First-principles data

Task: estimate the GGA-PBE result for the point defect Hg<sub>Ga</sub> in zinc-blende GaBi (1 in 16).
Answer: lattice constant a 6.465 Å, average of the 4 shortest interatomic distances from the doping site 2.887 Å and relative change in volume per atom 0.588 %

Task: estimate the GGA-PBE result for RuNiAgAl2 (I4mm).
Answer: lattice constant a 3.151 Å and lattice parameter c 14.40 Å

Q: What does GGA-PBEsol give for the point defect Al<sub>Zn</sub> (12-fold site) in γ-brass Ag<sub>5</sub>Zn<sub>8</sub> (1 in 16)?
A: The lattice constant a is 9.236 Å, the average of the 12 shortest interatomic distances from the doping site is 2.813 Å and the relative change in volume per atom is 0.309 %.

Q: What does LDA give for monoclinic In<sub>2</sub>AlPAs<sub>2</sub> (Cm)?
A: The lattice constant a is 13.60 Å, the unit-cell parameter b is 4.119 Å, the lattice parameter c is 5.812 Å, the density ρ is 4.928 g/cc, the mean nearest-neighbor separation is 2.438 Å and the conventional unit cell angle β is 115.1 degrees.

Task: estimate the GGA-PBEsol result for the point defect Fe<sub>Zn</sub> (site 4 of 4) in trigonal MgZn<sub>2</sub>O<sub>3</sub> (P3m1) (8.33% Fe).
Answer: lattice constant a 3.256 Å, lattice parameter c 15.55 Å, average of the 4 shortest interatomic distances from the doping site 1.965 Å and relative change in volume per atom 0.275 %

Task: estimate the LDA result for orthorhombic VSi<sub>2</sub> (Fddd).
Answer: lattice constant a 4.477 Å, unit-cell parameter b 7.878 Å, lattice parameter c 8.295 Å, density ρ 4.863 g/cc, mean nearest-neighbor separation 2.437 Å and shortest interatomic distance d<sub>min</sub> 2.427 Å
In the lab, VSi2 (CrSi2 type, P6222) shows a density of 4.71 g/cm³ (X-ray density).

Task: estimate the r²SCAN result for Ti2IrNiSi2 (Pmn21).
Answer: lattice constant a 3.735 Å, unit-cell parameter b 6.219 Å, lattice parameter c 7.130 Å, density ρ 8.078 g/cc, mean nearest-neighbor separation 2.434 Å and shortest interatomic distance d<sub>min</sub> 2.346 Å

Q: What does r²SCAN give for trigonal Ti<sub>2</sub>HfCN<sub>2</sub> (P-3m1)?
A: The lattice constant a is 3.116 Å and the lattice parameter c is 7.512 Å.

Task: estimate the GGA-PBEsol result for Nb substituting for Ti (site 2 of 3) in TiSiC2 (P3m1) (1 in 12).
Answer: lattice constant a 3.174 Å, lattice parameter c 15.99 Å, average of the 4 shortest interatomic distances from the doping site 2.028 Å and relative change in volume per atom 0.377 %

Task: estimate the GGA-PBE result for trigonal InAlSbAs (P3m1).
Answer: lattice constant a 4.378 Å, lattice parameter c 7.182 Å, density ρ 4.715 g/cc, mean nearest-neighbor separation 2.589 Å and mean interatomic distance between antimony and its 4 nearest neighbouring atoms 2.733 Å

Q: What does r²SCAN give for trigonal CdHg<sub>2</sub>Te<sub>3</sub> (P3m1)?
A: The lattice constant a is 4.650 Å, the lattice parameter c is 11.37 Å, the density ρ is 6.990 g/cc, the mean nearest-neighbor separation is 2.844 Å and the shortest interatomic distance d<sub>min</sub> is 2.842 Å.

Task: estimate the r²SCAN result for Sr_{Rb} in CsRbSb2O6 (No. 225) (1 out of 4).
Answer: lattice constant a 8.179 Å, average of the 12 shortest interatomic distances from the doping site 2.788 Å and relative change in volume per atom 0.582 %